First-principles data

1. m-phase HfO2(010) film between TiN(001) contacts with 3.7 added oxygen atoms per square nanometer, added Si atom (bonded to 1 O at 1.67 Å and 3 N at 1.76 to 1.84 Å; 0.4 Å outside the electrode's outer plane) at Si on Ti's site (0.4 Å outside the electrode's outer plane) in a stack: r²SCAN (remark: one small model of the interface) Bader charge of Si (ground state) 3.13 e
2. Ru in P63/mmc, Ni diffusing by the vacancy mechanism, on Ru's site, paired with a vacancy of Ru: r²SCAN Bader charge of Ni (in the lowest state) 0.01 e, magnetic moment of Ni (in the lowest state) 0.0 μB, relaxation volume (in the lowest state) -6.5 Å³, shortest Ni-Ru distance (in the lowest state) 2.62 Å
3. rutile TiO2 with 1 Ti replaced by Zn and 2 by Sb in a supercell of 8 formula units, lowest arrangement found, stress-free, space group Imm2, the ideal rutile cell's axes a ≤ b: GGA-PBEsol (remark: the same calculation in PBEsol on the r2SCAN+rVV10 structure missed its lab check; its symmetry isn't settled; one mode may be slightly unstable) optical permittivity along a 5.93, optical permittivity along b 5.93, optical permittivity along c 6.64
4. Ni2Si in Pnma, Al substitutional on Ni, the 4c Ni site whose nearest neighbor is Si at 2.32 Å: r²SCAN relaxation volume (192-site supercell) 4.6 Å³, distance from the defect atom to the nearest Ni atom 2.40 Å, displacement of the Al defect atom from the center of its site 0.20 Å, Bader charge of the Al defect atom 2.22 e